r2SCAN meta-GGA gives Zn_{In} in cubic La6In2CO (space group Fm-3m) (site fraction 1/8) (remark: doubtful) a substitution energy of 1.5 eV.
LAK gives rhombohedral Zr2GaC (space group R-3m) (remark: doubtful: it includes the strain energy of another functional's geometry) an energy of formation of -0.8 eV/atom.
HSE06 hybrid DFT predicts that Co_{Ni} in orthorhombic RuRh2NiAl4 (space group Amm2) (site fraction 1/4) has a density of states within about 0.4 eV of the Fermi level of 0.163 states/eV per atom.
r2SCAN meta-GGA predicts that P_{S} (site 8 of 8) in monoclinic ordered Cd0.25Hg0.125Zn0.625S (space group Cm) (6.25% P-doped) has a lattice constant a of 14.69 Å, a lattice constant b of 3.882 Å, a lattice constant c of 13.82 Å, a mean distance from the doped site to its 4 nearest neighbours of 2.415 Å and a change in volume per atom of 0.040 %.
HISS predicts that the (101) surface plane of tetragonal Fe5Co3Pt2 (space group P4/mmm) (t_film = 10.8 Å) has a net moment of 2.2 μB/atom.
DFT (PBEsol) gives a (10-10) film of PdAuSb2 (about 15 Å thick) a density of states within about 0.2 eV of the Fermi level of 0.461 states/eV per atom.
HSEsol gives the (001) surface plane of monoclinic Pd2Au2AgCu2 (space group C2/m) (t_film = 17.7 Å) a work function of 4.8 eV.
MACE-MPA-0 (machine-learned potential) gives the (010) surface plane of monoclinic Li2PbO3 (space group C2/c) (t_film = 4.6 Å) a surface energy of 1.5 J/m2.
r2SCAN meta-GGA predicts that V_{Mn}^{0} in tetragonal MnAu7 (space group I4/mmm) (32-atom cell, Au-rich growth conditions) (remark: doubtful: it includes the strain energy of another functional's geometry) has a defect formation energy of 0.2 eV.
DFT (PBEsol) predicts that cubic TaRuCoGa (space group F-43m) has a lowest optical phonon at the zone centre (negative if imaginary) of 171.8 cm⁻¹.
WC gives Hg_{In} (site 2 of 3) in orthorhombic In5AlP6 (space group Pmm2) (site fraction 1/10) (remark: doubtful: it includes the strain energy of another functional's geometry) a substitution energy of 1.4 eV.
DFT (PBEsol) gives Al_{Si} in rhombohedral Rh4NiSi2 (space group R-3m) (site fraction 1/8) a density of states within about 0.4 eV of the Fermi level of 0.873 states/eV per atom and a spin polarisation near the Fermi level of -3.93 %.
N12 gives cubic CaIrP (space group P213) a density of states within about 0.4 eV of the Fermi level of 0.269 states/eV per atom.
SG4 gives Ti3Si2 (space group P4/mbm) a volume of 15 Å³/atom.
HSE03+SOC predicts that the (100) surface plane of tetragonal ScHf2Si2 (space group P4/mbm) (t_film = 3.5 Å) has a work function of 3.5 eV.
r2SCAN meta-GGA gives the (100) surface plane of tetragonal Ga3NP2 (space group I-4m2) (t_film = 7.3 Å) an ionization energy of 5.2 eV.
LAK gives a nanosheet of monoclinic ordered SnS0.5Se1.5 (space group Cm) (1L) (remark: doubtful) an electron affinity of 5.0 eV.
DFT (PBEsol) gives Sb6S2Te7 (space group C2/m) an energy of formation of -0.1 eV/atom.
DD-RSH-CAM predicts that Pt_{Mo} in 2H-MoS2 (space group P63/mmc) (site fraction 1/8) has a computed widest gap near the Fermi level of 0.764 eV and a computed gap between filled and empty levels of 0.764 eV.
PET-OMat-S (machine-learned potential) gives TiTaNbRh (space group P4mm) an elastic constant C44 of 69.06 GPa, a Poisson's ratio (Hill average) of 0.366, a longitudinal speed of sound in a polycrystal of 4.853 km/s, a transverse speed of sound in a polycrystal of 2.229 km/s and an elastic Debye temperature of 292.4 K.
HSE06 hybrid DFT gives the (100) surface of CaLaZn (space group I4mm) (9.0 Å film) a computed band gap of 0.0 eV.
r2SCAN+rVV10+SOC gives a neutral Te-on-Zn antisite (site 2 of 3) in Mg3Zn3S2Te4 (space group Cm) (36-atom cell, from the pure elements) (remark: doubtful: it includes the strain energy of another functional's geometry) a defect formation energy of 2.8 eV.
r2SCAN+rVV10 predicts that Cd_{Au} in L11 AuCu (site fraction 1/16) has a substitution energy of -0.1 eV.
DFT-LDA predicts that V_{S}^{0} in tetragonal LaCu2Bi2S2O4 (space group I4/mmm) (vs. pure elements, 33 atoms/cell) (remark: doubtful: it includes the strain energy of another functional's geometry) has a defect formation energy of 1.7 eV.
HISS predicts that scheelite-type LuVO4 (space group I41/a) has a computed widest gap near the Fermi level of 5.168 eV and a computed gap between filled and empty levels of 5.168 eV. When LuVO4 (I41/amd) is measured, the band gap is 3.8 eV (single crystal).
r2SCAN+rVV10 predicts that Mn_{Fe} in rhombohedral NaLa2FeO6 (space group R-3) (site fraction 1/4) has a net spin moment of the cell of 11 μB and a largest spin moment on one atom of 2.478 μB.
r2SCAN meta-GGA gives La_{Y} (next to 6 Se) in cubic ordered YSe0.75S0.25 (space group Pm-3m) (site fraction 1/16) a substitution energy of -0.2 eV.
r2SCAN meta-GGA gives PtTe5 (space group P2/m) a lattice constant a of 5.212 Å, a lattice constant b of 4.129 Å, a lattice constant c of 8.401 Å, a density of 7.651 g/cm³, a mean distance to the nearest neighbour of 2.776 Å and a mean distance from Pt to its 6 nearest neighbours of 2.727 Å.
r2SCAN meta-GGA predicts that monoclinic LaYCu2S2Te2 (space group Pc) has a bulk modulus of 66 GPa.
DFT (PBEsol) predicts that the (0001) surface plane of rhombohedral Ta4Mo (space group R-3m) (t_film = 9.4 Å) has a work function of 3.8 eV.
DFT-LDA gives S substituting for Se in RbAg3Se2 (space group P-3m1) (1 in 12) (remark: doubtful: it includes the strain energy of another functional's geometry) a substitution energy of -0.3 eV.
r2SCAN meta-GGA predicts that V_{Mo}^{0} (14-fold site) in monoclinic Ti2TaMo6 (space group C2/m) (27-atom simulation cell) has a mean outward shift of the defect site's first shell of neighbours of -0.021 Å and a largest shift of a host atom of 0.114 Å.